| crystal | symmetry | method | computed band-gap energy [eV] |
|---|---|---|---|
| ordered Cs₀.₅Rb₀.₅GeBr₃ | R3 | HSE06 hybrid DFT | 2.0 |